First-principles data

r²SCAN run on D0c Pt3Al, palladium substituting for platinum (site 1 of 2), 1 in 24 finished: D(E) averaged from about 0.4 eV below to about 0.4 eV above E_F = 0.487 states/eV per atom